Formula  System  Theory  Remark  Result
single Ca atom on free-standing ML 1H-WS2 with one empty S column  relaxed adsorption geometry  r2SCAN+rVV10  this method missed its lab check  distance from the sheet's mid-plane 2.61 Å
one Au atom on free-standing monolayer h-BN with a four-atom hole (one B and its three neighbours)  where it lands  r2SCAN+rVV10  this method missed its lab check  distance from the sheet's mid-plane 1.59 Å
one Ir atom on free-standing monolayer 1H-MoSe2 with a vacancy of one Mo and all its six Se neighbours  at its deepest site  r2SCAN+rVV10  -  distance from the sheet's mid-plane 0.09 Å; Bader charge of Ir -0.57 e; Hirshfeld moment of Ir 0.03 μB; net spin moment 1 μB; shortest Ir-Mo distance 2.35 Å; shortest Ir-Se distance 2.39 Å
one Pd atom on ideal, vacancy-free freestanding monolayer graphene  relaxed adsorption geometry  r2SCAN+rVV10  this method missed its lab check  distance from the sheet's mid-plane 2.10 Å
one Ru atom on free-standing pristine monolayer 1H-WSe2, at 6% biaxial tension  where it lands  r2SCAN+rVV10  this method missed its lab check  distance from the sheet's mid-plane 2.63 Å
single Cu atom on suspended pristine single-layer 1H-WSe2, 6% biaxial tension applied  at the transition state for crossing the sheet  r2SCAN+rVV10  -  distance from the sheet's mid-plane 0.00 Å; Bader charge of Cu 0.12 e; Hirshfeld moment of Cu 0.10 μB; net spin moment 1 μB; shortest Cu-W distance 2.37 Å; shortest Cu-Se distance 2.54 Å
single Au atom on unsupported single-vacancy (SV) graphene, one C removed and the 3 vacancy-edge atoms exchanged for N  at the transition state for crossing the sheet  r2SCAN+rVV10  -  distance from the sheet's mid-plane 1.16 Å; Bader charge of Au 0.53 e; Hirshfeld moment of Au 0.00 μB; net spin moment 0 μB; shortest Au-N distance 1.90 Å; deformation energy of the sheet 4.86 eV
one Cr atom on free-standing monolayer 1H-MoS2 with a vacancy of one Mo and all its six S neighbours  where it lands  r2SCAN+rVV10  this method missed its lab check  distance from the sheet's mid-plane 0.00 Å
Mo single atom + V_Se(top) + V_Se(bottom), nearest pair, in free-standing 1T-HfSe2 monolayer  relaxed adsorption geometry  r2SCAN+rVV10  this method missed its lab check  distance from the sheet's mid-plane 1.80 Å
single Na atom on suspended monolayer h-BN with a B monovacancy, 4% biaxial tension applied  at the transition state for crossing the sheet  r2SCAN+rVV10  -  distance from the sheet's mid-plane 0.00 Å; Bader charge of Na 0.82 e; Hirshfeld moment of Na 0.07 μB; net spin moment 2 μB; shortest Na-N distance 1.96 Å; shortest Na-B distance 2.66 Å
one Al atom on freestanding graphene containing a 55-77 Stone-Wales defect  relaxed adsorption geometry  r2SCAN+rVV10  this method missed its lab check  distance from the sheet's mid-plane 2.03 Å
one tungsten atom on an unsupported, defect-free monolayer of 1T-HfS2  relaxed adsorption geometry  r2SCAN+rVV10  this method missed its lab check  distance from the sheet's mid-plane 2.14 Å